We ran r²SCAN+U on V2OF4 in #15 and found that its m*_DOS (electrons) is 17 m₀, its N_c at 300 K is 1.7e+21 cm^-3, its separation between the lowest conduction band and the next one of the same spin is 0.00 eV, its effective mass of holes is 32 m₀, its density-of-states mass m_d* for holes is 22 m₀ and its valence band effective density of states N_v at 300 K is 2.5e+21 cm^-3.
We ran r²SCAN+U on CsBa2UO5 in #71 and found that its m*_DOS (electrons) is 2.4 m₀, its N_c at 300 K is 9.5e+19 cm^-3, its separation between the lowest conduction band and the next one of the same spin is 0.31 eV, its density-of-states mass m_d* for holes is 19 m₀, its valence band effective density of states N_v at 300 K is 2e+21 cm^-3 and its energy separation to the next valence band of the same spin is 1.13 eV.
When FrRb2I3 in #164 is calculated with r²SCAN+rVV10, the m*_DOS (electrons) is 0.34 m₀, the N_c at 300 K is 5e+18 cm^-3, the energy distance from the lowest conduction band to the next is 1.20 eV, the effective mass of holes is 2.9 m₀, the density-of-states mass m_d* for holes is 4.4 m₀ and the valence band effective density of states N_v at 300 K is 2.3e+20 cm^-3.
We ran r²SCAN+rVV10 on As4S4 in #15 and found that its m*_DOS (electrons) is 3.4 m₀, its N_c at 300 K is 1.6e+20 cm^-3, its energy distance from the lowest conduction band to the next is 0.00 eV, its effective mass of holes is 1.1 m₀, its density-of-states mass m_d* for holes is 1.1 m₀ and its valence band effective density of states N_v at 300 K is 2.9e+19 cm^-3.